gamma-indium(II) selenide, Si substitutional on In (SiIn) (site 1 of 2), 1 of 14 replaced by PBE+D3(BJ) => substitutional energy 1.63 eV
orthorhombic YCoNi4 [Cmmm] by MACE-MPA-0 (machine-learned potential) => atomic volume 13.7 Å3/atom